{"formula": "α-PbO2-type SnO2", "sg": "Pbcn", "case": "(001) surface, 5.3 Å film", "xc": "DFT (PBE)", "surface energy [J/m²]": 1.22}